PBEsol on HSE06 geometries run on monoclinic ZrO2 (P21/c), vanadium (V, which isn't a vacancy) on Zr's site, charge +2, spin 1/2, about C1 symmetry, nucleus: Zr with 7 O at 2.03 to 2.23 Å, 2.22 Å from the atom with the most spin (remark: hardly checked against measurements for such a metal; a lower, rearranged state exists; the isotropic part is numerically unsure by about 3 MHz; the isotropic part lacks core polarization) finished: isotropic hyperfine parameter a for zirconium-91 = 7.22 MHz
DD-PBE0 on HSE06 geometries run on HfZrO4 (hafnium zirconate) (Pc, No. 7), Ti atom occupying a Hf lattice site next to a La atom occupying a Hf lattice site, polar orthorhombic phase, Hf and Zr in alternate (001) planes, charge 0, spin 1/2, about C1 symmetry, nucleus: Zr with 7 O at 2.03 to 2.29 Å, 2.26 Å from the atom with the most spin (remark: hardly checked against measurements for such a metal; a lower, rearranged state exists; the isotropic part is numerically unsure by about 3 MHz; the isotropic part lacks core polarization) finished: isotropic hyperfine parameter a for zirconium-91 = 5.85 MHz
PBEsol on HSE06 geometries run on α-aluminum(III) oxide (R-3c, No. 167), Zr atom occupying an Al lattice site next to a Hf atom occupying an Al lattice site, charge +1, spin 1/2, about C3 symmetry, nucleus: Zr with 6 O at 2.02 to 2.18 Å, part of the defect and with the most spin (remark: hardly checked against measurements for such a metal; much of the isotropic part may be the PAW potential's error; the isotropic part is numerically unsure by about 3 MHz; the orbital term is left out, and may be large; the isotropic part lacks core polarization) finished: isotropic hyperfine parameter a for zirconium-91 = 12.5 MHz
DD-PBE0 on HSE06 geometries run on polar orthorhombic hafnium(IV) oxide (Pca2_1, No. 29), Zr atom occupying a Hf lattice site next to a Si atom occupying a Hf lattice site, charge +1, spin 1/2, about C1 symmetry, nucleus: Zr with 7 O at 2.00 to 2.71 Å, part of the defect, 2.71 Å from the atom with the most spin (remark: the isotropic part is numerically unsure by about 3 MHz; the electron may be partly the host's own; the isotropic part lacks core polarization) finished: isotropic hyperfine parameter a for zirconium-91 = 2.35 MHz
r2SCAN on HSE06 geometries run on ZrSiO4 (zirconium(IV) silicate) (I4_1/amd, No. 141), F atom occupying an O lattice site next to an Al atom occupying a Si lattice site, charge -1, spin 1/2, about Cs symmetry, nucleus: Zr with 7 O at 2.16 to 2.34 Å and 1 F at 2.25 Å, with the most spin (remark: hardly checked against measurements for such a metal; much of the isotropic part may be the PAW potential's error; the isotropic part is numerically unsure by about 3 MHz; the orbital term is left out, and may be large; the isotropic part lacks core polarization; in a test radical the isotropic part was over 25% off the all-electron value) finished: isotropic hyperfine parameter a for zirconium-91 = 170 MHz